Calculated properties

When Sr2SiSe4 (Ama2, No. 40) is calculated with r2SCAN+rVV10 and r2SCAN, the strongest infrared line wavenumber is 414 1/cm, the integrated intensity of the strongest infrared absorption band is 324 km/mol, the total integrated IR intensity is 1672 km/mol and the highest polar LO phonon frequency is 435 1/cm. When SnS2O6F2 (P2_1/c, No. 14) is calculated with r2SCAN+rVV10 and r2SCAN, the strongest infrared line wavenumber is 1212 1/cm, the integrated intensity of the strongest infrared absorption band is 1612 km/mol, the total integrated IR intensity is 7209 km/mol and the highest polar LO phonon frequency is 1357 1/cm. When MgZnS2 (P-4m2, No. 115) is calculated with DFT (r2SCAN), the strongest infrared line wavenumber is 272 1/cm, the integrated intensity of the strongest infrared absorption band is 463 km/mol, the total integrated IR intensity is 1324 km/mol and the highest polar LO phonon frequency is 423 1/cm. When ErBi2O4I (P4/mmm, No. 123) is calculated with DFT (r2SCAN), the strongest infrared line wavenumber is 257 1/cm, the integrated intensity of the strongest infrared absorption band is 4628 km/mol, the total integrated IR intensity is 7464 km/mol and the highest polar LO phonon frequency is 526 1/cm. When Ba2CrO4 (Pnma, No. 62) is calculated with r2SCAN+U and HSE06, the strongest infrared line wavenumber is 684 1/cm, the integrated intensity of the strongest infrared absorption band is 1175 km/mol, the total integrated IR intensity is 5337 km/mol and the highest polar LO phonon frequency is 819 1/cm. When BiTeO4 (Cc, No. 9) is calculated with DFT (r2SCAN), the strongest infrared line wavenumber is 326 1/cm, the integrated intensity of the strongest infrared absorption band is 594 km/mol, the total integrated IR intensity is 6349 km/mol and the highest polar LO phonon frequency is 749 1/cm. When dipotassium cyanamide (K2CN2) (C2/m, No. 12) is calculated with DFT (r2SCAN), the strongest infrared line wavenumber is 2013 1/cm, the integrated intensity of the strongest infrared absorption band is 1957 km/mol, the total integrated IR intensity is 2587 km/mol and the highest polar LO phonon frequency is 2098 1/cm. We ran DFT (r2SCAN) on monoclinic copper germanium sulphide (Cc, No. 9) and found that its strongest infrared line wavenumber is 249 1/cm, its integrated intensity of the strongest infrared absorption band is 266 km/mol, its total integrated IR intensity is 1293 km/mol and its highest polar LO phonon frequency is 408 1/cm. When BiMgF5 (C2/c, No. 15) is calculated with DFT (r2SCAN), the strongest infrared line wavenumber is 458 1/cm, the integrated intensity of the strongest infrared absorption band is 757 km/mol, the total integrated IR intensity is 2476 km/mol and the highest polar LO phonon frequency is 616 1/cm. When Tm(OH)2Cl (P2_1/m, No. 11) is calculated with r2SCAN+rVV10 and r2SCAN, the strongest infrared line wavenumber is 3687 1/cm, the integrated intensity of the strongest infrared absorption band is 867 km/mol, the total integrated IR intensity is 3062 km/mol and the highest polar LO phonon frequency is 3714 1/cm. We ran DFT (r2SCAN) on BeAs2 (C2/c, No. 15) and found that its strongest infrared line wavenumber is 536 1/cm, its integrated intensity of the strongest infrared absorption band is 55.4 km/mol, its total integrated IR intensity is 206 km/mol and its highest polar LO phonon frequency is 599 1/cm. We ran DFT (r2SCAN) on calcium molybdenum oxide (CaMoO4) (I4_1/amd, No. 141) and found that its strongest infrared line wavenumber is 837 1/cm, its integrated intensity of the strongest infrared absorption band is 1920 km/mol, its total integrated IR intensity is 3840 km/mol and its highest polar LO phonon frequency is 949 1/cm. When BiAs2S4 (P1, No. 1) is calculated with r2SCAN+rVV10 and r2SCAN, the strongest infrared line wavenumber is 249 1/cm, the integrated intensity of the strongest infrared absorption band is 325 km/mol, the total integrated IR intensity is 3288 km/mol and the highest polar LO phonon frequency is 397 1/cm. We ran r2SCAN+U and HSE06 on La2NiPtO6 (C2/m) and found that its strongest infrared line wavenumber is 576 1/cm, its integrated intensity of the strongest infrared absorption band is 1123 km/mol, its total integrated IR intensity is 7431 km/mol and its highest polar LO phonon frequency is 688 1/cm. We ran r2SCAN+U and HSE06 on CaGe2VO7 (C2, No. 5) and found that its strongest infrared line wavenumber is 692 1/cm, its integrated intensity of the strongest infrared absorption band is 2040 km/mol, its total integrated IR intensity is 11394 km/mol and its highest polar LO phonon frequency is 907 1/cm. When BaSrTa2O7 (Immm, No. 71) is calculated with DFT (r2SCAN), the strongest infrared line wavenumber is 176 1/cm, the integrated intensity of the strongest infrared absorption band is 2697 km/mol, the total integrated IR intensity is 15532 km/mol and the highest polar LO phonon frequency is 865 1/cm. We ran DFT (r2SCAN) on MoO3 (Cmcm) and found that its strongest infrared line wavenumber is 138 1/cm, its integrated intensity of the strongest infrared absorption band is 2983 km/mol, its total integrated IR intensity is 8975 km/mol and its highest polar LO phonon frequency is 996 1/cm. We ran PBEsol+U on nickel orthovanadate (Ni3V2O8) (Cmce, No. 64) and found that its strongest infrared line wavenumber is 787 1/cm, its integrated intensity of the strongest infrared absorption band is 2509 km/mol, its total integrated IR intensity is 10721 km/mol and its highest polar LO phonon frequency is 922 1/cm. When BaAgScSe2S (Cmcm, No. 63) is calculated with DFT (r2SCAN), the strongest infrared line wavenumber is 130 1/cm, the integrated intensity of the strongest infrared absorption band is 725 km/mol, the total integrated IR intensity is 2363 km/mol and the highest polar LO phonon frequency is 304 1/cm. We ran r2SCAN+U and HSE06 on AlVO3 (P-1) and found that its strongest infrared line wavenumber is 504 1/cm, its integrated intensity of the strongest infrared absorption band is 772 km/mol, its total integrated IR intensity is 4942 km/mol and its highest polar LO phonon frequency is 824 1/cm. When AlVMoO6 (P4_2nm, No. 102) is calculated with r2SCAN+U and HSE06, the strongest infrared line wavenumber is 220 1/cm, the integrated intensity of the strongest infrared absorption band is 4745 km/mol, the total integrated IR intensity is 17462 km/mol and the highest polar LO phonon frequency is 864 1/cm. We ran r2SCAN+rVV10 and r2SCAN on ZrSnO3 (R-3, No. 148) and found that its strongest infrared line wavenumber is 403 1/cm, its integrated intensity of the strongest infrared absorption band is 2331 km/mol, its total integrated IR intensity is 6124 km/mol and its highest polar LO phonon frequency is 677 1/cm. We ran DFT (r2SCAN) on HP-bismuth sesquioxide and found that its strongest infrared line wavenumber is 215 1/cm, its integrated intensity of the strongest infrared absorption band is 1128 km/mol, its total integrated IR intensity is 5478 km/mol and its highest polar LO phonon frequency is 612 1/cm. We ran r2SCAN+U and HSE06 on Ni6PdO8 (Fm-3m) and found that its strongest infrared line wavenumber is 400 1/cm, its integrated intensity of the strongest infrared absorption band is 4463 km/mol, its total integrated IR intensity is 7448 km/mol and its highest polar LO phonon frequency is 643 1/cm. When HfTaMoO6 (P-31c, No. 163) is calculated with r2SCAN+U and HSE06, the strongest infrared line wavenumber is 281 1/cm, the integrated intensity of the strongest infrared absorption band is 4547 km/mol, the total integrated IR intensity is 10975 km/mol and the highest polar LO phonon frequency is 712 1/cm. When Ba3Hf2TiO9 (P-3m1) is calculated with DFT (r2SCAN), the strongest infrared line wavenumber is 157 1/cm, the integrated intensity of the strongest infrared absorption band is 8039 km/mol, the total integrated IR intensity is 21608 km/mol and the highest polar LO phonon frequency is 795 1/cm. We ran r2SCAN and HSE06 on Ag3MgF7 (C2/m, No. 12) and found that its strongest infrared line wavenumber is 405 1/cm, its integrated intensity of the strongest infrared absorption band is 644 km/mol, its total integrated IR intensity is 3083 km/mol and its highest polar LO phonon frequency is 532 1/cm. When Nd2MgSnO6 (P2_1/c, No. 14) is calculated with DFT (r2SCAN), the strongest infrared line wavenumber is 396 1/cm, the integrated intensity of the strongest infrared absorption band is 986 km/mol, the total integrated IR intensity is 7613 km/mol and the highest polar LO phonon frequency is 655 1/cm. When K3Na8Fe(NO3)2(SO4)6·6H2O (R-3, No. 148) is calculated with r2SCAN+U+rVV10 and HSE06, the strongest infrared line wavenumber is 3527 1/cm, the integrated intensity of the strongest infrared absorption band is 8911 km/mol, the total integrated IR intensity is 44343 km/mol and the highest polar LO phonon frequency is 3557 1/cm. We ran DFT (r2SCAN) on Rb2ThF6 (P-62m, No. 189) and found that its strongest infrared line wavenumber is 332 1/cm, its integrated intensity of the strongest infrared absorption band is 650 km/mol, its total integrated IR intensity is 2050 km/mol and its highest polar LO phonon frequency is 428 1/cm. When Cu3(SeO3)2Cl2 (C2/m) is calculated with r2SCAN+rVV10 and HSE06, the strongest infrared line wavenumber is 637 1/cm, the integrated intensity of the strongest infrared absorption band is 1638 km/mol, the total integrated IR intensity is 5732 km/mol and the highest polar LO phonon frequency is 837 1/cm. When Ho3GaO6 (Cmc2_1, No. 36) is calculated with DFT (r2SCAN), the strongest infrared line wavenumber is 320 1/cm, the integrated intensity of the strongest infrared absorption band is 1511 km/mol, the total integrated IR intensity is 7030 km/mol and the highest polar LO phonon frequency is 692 1/cm.